Calculated properties

With hybrid DFT (HSE06), we obtain for a substitutional O on the site of a threefold N with three Ga neighbours, near an interface of Si3N4 on polar GaN (1.0 Å inside GaN from interface 2, Si3N4/GaN on the (000-1) N face) (remark: one site in one model; the defect moves or rebonds away from this site; not checked against measurements) a passivation reaction energy (negative if exothermic) exchanging atoms with O2 molecules and N2 molecules at a Fermi level at mid-gap of GaN of -3.60 eV.